First-principles data

At the r²SCAN + T-matrix and Boltzmann transport level, the point defect In<sub>Ga</sub> in gallium nitride (GaN) (direction-averaged, at a neutral defect density of 1e20 cm^-3) (remark: this method missed its lab check) shows a κ<sub>lat</sub>(200 K) of 219 W m⁻¹ K⁻¹, a κ<sub>lat</sub>(400 K) of 114 W m⁻¹ K⁻¹ and a κ<sub>lat</sub>(600 K) of 79.1 W m⁻¹ K⁻¹.
According to HSE06 (partly with r²SCAN force constants) + T-matrix and Boltzmann transport, the point defect Cr<sub>Si</sub> in β-silicon nitride (charge state 0, 2 unpaired spins, defect concentration 1e20 cm⁻³, isotropic average) (remark: the same calculation in r2SCAN missed its lab check; leaves out scattering by the defect's spin or reorientation; this method makes the pure crystal's conductivity far too high) has a κ<sub>lat</sub>(200 K) of 161 W m⁻¹ K⁻¹, a κ<sub>lat</sub>(400 K) of 82.9 W m⁻¹ K⁻¹ and a κ<sub>lat</sub>(600 K) of 57.3 W m⁻¹ K⁻¹.
At the r²SCAN + T-matrix and Boltzmann transport level, the point defect Li<sub>Si</sub> in 4H-silicon carbide (P6<sub>3</sub>mc, No. 186) (4H polytype, quasicubic silicon site, -3 charge state, defect density 1 × 10²⁰ cm⁻³, without phonon-electron scattering, orientational average) (remark: this method missed its lab check on dopants that give free carriers; the defect's scattering is probably a little low) shows a κ<sub>lat</sub>(200 K) of 502 W m⁻¹ K⁻¹, a κ<sub>lat</sub>(400 K) of 194 W m⁻¹ K⁻¹ and a κ<sub>lat</sub>(600 K) of 123 W m⁻¹ K⁻¹.
According to HSE06 (partly with r²SCAN force constants) + T-matrix and Boltzmann transport, As on O's site in MgO (Fm-3m) (neutral, 1 unpaired electron, 1e20 defects/cm³) (remark: the same calculation in r2SCAN missed its lab check; leaves out scattering by the defect's spin or reorientation) has a κ<sub>lat</sub>(200 K) of 45.0 W m⁻¹ K⁻¹, a κ<sub>lat</sub>(400 K) of 26.5 W m⁻¹ K⁻¹ and a κ<sub>lat</sub>(600 K) of 18.5 W m⁻¹ K⁻¹.
At the r²SCAN + T-matrix and Boltzmann transport level, the point defect Ru<sub>C</sub> in cubic diamond (carbon) (neutral charge state, defect density 1×10²⁰ cm⁻³) (remark: this method missed its lab check) shows a κ<sub>lat</sub>(200 K) of 734 W m⁻¹ K⁻¹, a κ<sub>lat</sub>(400 K) of 494 W m⁻¹ K⁻¹ and a κ<sub>lat</sub>(600 K) of 436 W m⁻¹ K⁻¹.
According to HSE06 (partly with r²SCAN force constants) + T-matrix and Boltzmann transport, the point defect Mg<sub>B</sub> in c-boron nitride (defect charge -1, concentration 1e20 cm⁻³, carrier-phonon scattering not included) (remark: the same calculation in r2SCAN missed its lab check on dopants that give free carriers; the defect's scattering is probably a little low) has a κ<sub>lat</sub>(200 K) of 780 W m⁻¹ K⁻¹, a κ<sub>lat</sub>(400 K) of 340 W m⁻¹ K⁻¹ and a κ<sub>lat</sub>(600 K) of 278 W m⁻¹ K⁻¹.
At the HSE06 (partly with r²SCAN force constants) + T-matrix and Boltzmann transport level, O on As's site in zinc-blende AlAs (F-43m) (charge -1, O relaxed off the site, no free-carrier scattering, 1e20 defects/cm³) (remark: the same calculation in r2SCAN missed its lab check on dopants that give free carriers; the defect's scattering is probably a little low) shows a κ<sub>lat</sub>(200 K) of 39.2 W m⁻¹ K⁻¹, a κ<sub>lat</sub>(400 K) of 24.8 W m⁻¹ K⁻¹ and a κ<sub>lat</sub>(600 K) of 18.9 W m⁻¹ K⁻¹.
At the HSE06 (partly with r²SCAN force constants) + T-matrix and Boltzmann transport level, the point defect Ce<sub>Al</sub> in aluminum nitride (AlN) (q = +1, defect density 1×10²⁰ cm⁻³, without phonon-carrier scattering, orientational average) (remark: the same calculation in r2SCAN missed its lab check on dopants that give free carriers; the defect's scattering is probably a little low) shows a κ<sub>lat</sub>(200 K) of 138 W m⁻¹ K⁻¹, a κ<sub>lat</sub>(400 K) of 91.7 W m⁻¹ K⁻¹ and a κ<sub>lat</sub>(600 K) of 68.7 W m⁻¹ K⁻¹.
At the HSE06 (partly with r²SCAN force constants) + T-matrix and Boltzmann transport level, the point defect Zr<sub>Ga</sub> in indium gallium zinc oxide (ZnInGaO<sub>4</sub>) (R3m, No. 160) (ordered structure, charge state +1, phonon-carrier scattering neglected, defect concentration 1×10²⁰ cm⁻³, directionally averaged) (remark: the same calculation in r2SCAN missed its lab check on dopants that give free carriers; the defect's scattering is probably a little low; the real, disordered material conducts heat much less well) shows a κ<sub>lat</sub>(200 K) of 41.3 W m⁻¹ K⁻¹, a κ<sub>lat</sub>(400 K) of 17.1 W m⁻¹ K⁻¹ and a κ<sub>lat</sub>(600 K) of 10.8 W m⁻¹ K⁻¹.
According to HSE06 (partly with r²SCAN force constants) + T-matrix and Boltzmann transport, the point defect Mo<sub>Ge</sub> in germanium (Ge) (neutral defect with 2 unpaired electrons, concentration 1 × 10²⁰ cm⁻³) (remark: the same calculation in r2SCAN missed its lab check; leaves out scattering by the defect's spin or reorientation; from a small supercell, whose images affect the defect strongly) has a κ<sub>lat</sub>(200 K) of 61.1 W m⁻¹ K⁻¹, a κ<sub>lat</sub>(400 K) of 33.5 W m⁻¹ K⁻¹ and a κ<sub>lat</sub>(600 K) of 23.2 W m⁻¹ K⁻¹.
At the r²SCAN + T-matrix and Boltzmann transport level, the point defect O<sub>i</sub> in indium phosphide (InP) (neutral charge state, defect density 1×10²⁰ cm⁻³) (remark: this method missed its lab check; rough, as an atom is too loosely held to be harmonic) shows a κ<sub>lat</sub>(200 K) of 33.7 W m⁻¹ K⁻¹, a κ<sub>lat</sub>(400 K) of 20.0 W m⁻¹ K⁻¹ and a κ<sub>lat</sub>(600 K) of 14.0 W m⁻¹ K⁻¹.
At the PBEsol (partly with r²SCAN force constants) + T-matrix and Boltzmann transport level, the point defect Cd<sub>Zn</sub> in zinc oxide (ZnO) (direction-averaged, at a neutral defect density of 1e20 cm^-3) (remark: the same calculation in r2SCAN missed its lab check) shows a κ<sub>lat</sub>(200 K) of 49.9 W m⁻¹ K⁻¹, a κ<sub>lat</sub>(400 K) of 24.4 W m⁻¹ K⁻¹ and a κ<sub>lat</sub>(600 K) of 15.6 W m⁻¹ K⁻¹.
According to r²SCAN + T-matrix and Boltzmann transport, interstitial K in diamond cubic Si (Fd-3m) (charge +1, no free-carrier scattering, 1e20 defects/cm³) (remark: this method missed its lab check on dopants that give free carriers) has a κ<sub>lat</sub>(200 K) of 136 W m⁻¹ K⁻¹, a κ<sub>lat</sub>(400 K) of 67.2 W m⁻¹ K⁻¹ and a κ<sub>lat</sub>(600 K) of 46.4 W m⁻¹ K⁻¹.
At the PBEsol (partly with r²SCAN force constants) + T-matrix and Boltzmann transport level, the point defect N<sub>i</sub> in cubic boron phosphide (defect charge +1, concentration 1e20 cm⁻³, carrier-phonon scattering not included) (remark: the same calculation in r2SCAN missed its lab check on dopants that give free carriers; from a small supercell, whose images affect the defect strongly) shows a κ<sub>lat</sub>(200 K) of 283 W m⁻¹ K⁻¹, a κ<sub>lat</sub>(400 K) of 132 W m⁻¹ K⁻¹ and a κ<sub>lat</sub>(600 K) of 93.0 W m⁻¹ K⁻¹.
At the r²SCAN + T-matrix and Boltzmann transport level, C on Zr's site in monoclinic ZrO2 (P21/c) (neutral, C relaxed off the site, like an interstitial beside a vacancy, 1e20 defects/cm³, averaged over directions) (remark: this method missed its lab check; the host's anharmonic force constants fit less well than usual) shows a κ<sub>lat</sub>(200 K) of 11.1 W m⁻¹ K⁻¹, a κ<sub>lat</sub>(400 K) of 6.50 W m⁻¹ K⁻¹ and a κ<sub>lat</sub>(600 K) of 4.80 W m⁻¹ K⁻¹.
At the r²SCAN + T-matrix and Boltzmann transport level, the point defect Ga<sub>Be</sub> in wurtzite beryllium oxide (q = +1, defect density 1×10²⁰ cm⁻³, without phonon-carrier scattering, orientational average) (remark: this method missed its lab check on dopants that give free carriers; the defect's scattering is probably a little low) shows a κ<sub>lat</sub>(200 K) of 219 W m⁻¹ K⁻¹, a κ<sub>lat</sub>(400 K) of 140 W m⁻¹ K⁻¹ and a κ<sub>lat</sub>(600 K) of 97.7 W m⁻¹ K⁻¹.
According to HSE06 (partly with r²SCAN force constants) + T-matrix and Boltzmann transport, vanadium substituting for indium in bixbyite indium oxide (Ia-3, No. 206) (In position of site symmetry C2, defect charge +2, defect density 1E20/cm³, electron-phonon scattering not included) (remark: the same calculation in r2SCAN missed its lab check on dopants that give free carriers; the defect's scattering is probably a little low) has a κ<sub>lat</sub>(200 K) of 16.1 W m⁻¹ K⁻¹, a κ<sub>lat</sub>(400 K) of 7.94 W m⁻¹ K⁻¹ and a κ<sub>lat</sub>(600 K) of 5.59 W m⁻¹ K⁻¹.
At the r²SCAN + T-matrix and Boltzmann transport level, the point defect Au<sub>Al</sub> in alpha-alumina (orientationally averaged, 1×10²⁰ cm⁻³ defects in the -2 charge state, Au displaced from the lattice site on relaxation, without phonon–carrier scattering) (remark: this method missed its lab check on dopants that give free carriers; the defect's scattering is probably a little low) shows a κ<sub>lat</sub>(200 K) of 34.9 W m⁻¹ K⁻¹, a κ<sub>lat</sub>(400 K) of 19.1 W m⁻¹ K⁻¹ and a κ<sub>lat</sub>(600 K) of 13.6 W m⁻¹ K⁻¹.
At the PBEsol (partly with r²SCAN force constants) + T-matrix and Boltzmann transport level, the point defect As<sub>Al</sub> in zincblende aluminum phosphide (neutral charge state, defect density 1×10²⁰ cm⁻³) (remark: the same calculation in r2SCAN missed its lab check; from a small supercell, whose images affect the defect strongly) shows a κ<sub>lat</sub>(200 K) of 46.1 W m⁻¹ K⁻¹, a κ<sub>lat</sub>(400 K) of 26.9 W m⁻¹ K⁻¹ and a κ<sub>lat</sub>(600 K) of 19.2 W m⁻¹ K⁻¹.
According to PBEsol (partly with r²SCAN force constants) + T-matrix and Boltzmann transport, the point defect Zr<sub>Ga</sub> in gallium arsenide (GaAs) (defect charge +1, concentration 1e20 cm⁻³, carrier-phonon scattering not included) (remark: the same calculation in r2SCAN missed its lab check on dopants that give free carriers; the defect's scattering is probably a little low; from a small supercell, whose images affect the defect strongly) has a κ<sub>lat</sub>(200 K) of 26.6 W m⁻¹ K⁻¹, a κ<sub>lat</sub>(400 K) of 15.2 W m⁻¹ K⁻¹ and a κ<sub>lat</sub>(600 K) of 10.6 W m⁻¹ K⁻¹.
According to PBEsol (partly with r²SCAN force constants) + T-matrix and Boltzmann transport, the point defect Pb<sub>Si</sub> in zincblende GeSi (ordered model, charge q = 0, n<sub>def</sub> = 1×10²⁰ cm⁻³) (remark: the same calculation in r2SCAN missed its lab check; the real, disordered material conducts heat much less well) has a κ<sub>lat</sub>(200 K) of 49.7 W m⁻¹ K⁻¹, a κ<sub>lat</sub>(400 K) of 31.1 W m⁻¹ K⁻¹ and a κ<sub>lat</sub>(600 K) of 23.3 W m⁻¹ K⁻¹.
According to HSE06 (partly with r²SCAN force constants) + T-matrix and Boltzmann transport, the point defect Ge<sub>In</sub> in indium nitride (InN) (q = +1, defect density 1×10²⁰ cm⁻³, without phonon-carrier scattering, orientational average) (remark: the same calculation in r2SCAN missed its lab check on dopants that give free carriers; the defect's scattering is probably a little low) has a κ<sub>lat</sub>(200 K) of 116 W m⁻¹ K⁻¹, a κ<sub>lat</sub>(400 K) of 57.9 W m⁻¹ K⁻¹ and a κ<sub>lat</sub>(600 K) of 39.0 W m⁻¹ K⁻¹.
According to r²SCAN + T-matrix and Boltzmann transport, a vacant In lattice site in indium arsenide (InAs) (defect charge -3, concentration 1e20 cm⁻³, carrier-phonon scattering not included) (remark: this method missed its lab check on dopants that give free carriers; the defect's scattering is probably a little low; the host's gap nearly or wholly closes in this functional; a lower structure may have been missed; this charge state may not be the stable one) has a κ<sub>lat</sub>(200 K) of 11.7 W m⁻¹ K⁻¹, a κ<sub>lat</sub>(400 K) of 7.24 W m⁻¹ K⁻¹ and a κ<sub>lat</sub>(600 K) of 5.32 W m⁻¹ K⁻¹.
At the HSE06 (partly with r²SCAN force constants) + T-matrix and Boltzmann transport level, the point defect Co<sub>Ga</sub> in β-gallium oxide (octahedral Ga position, charge q = 0, defect density 1e20 cm⁻³, isotropic average) (remark: the same calculation in r2SCAN missed its lab check) shows a κ<sub>lat</sub>(200 K) of 25.9 W m⁻¹ K⁻¹, a κ<sub>lat</sub>(400 K) of 11.4 W m⁻¹ K⁻¹ and a κ<sub>lat</sub>(600 K) of 7.41 W m⁻¹ K⁻¹.